Calculated properties

DFT-HSE06 gives Na2LiMoO3F3 (R3, No. 146) a formation energy of -2.53 eV per atom.

DFT-PBEsol predicts that Cu2ZnSi2 (C2/m, No. 12) (biaxially strained by -2% in the (001) plane) has an average volume per atom of 14.2 Å^3/atom.

DFT-PBEsol predicts that NbIr2 (P6/mmm, No. 191) has a minimum optical phonon frequency ω_min at the Γ point (imaginary modes negative) of 126.5 cm^-1.

DFT-r2SCAN predicts that SrB6 (strontium hexaboride) (Pm-3m, No. 221) (-2.25% [110] uniaxial strain) has a ΔE vs. the undeformed cell of 4.091 meV per atom and a uniaxial stress σ (positive in tension) of -5.484 GPa.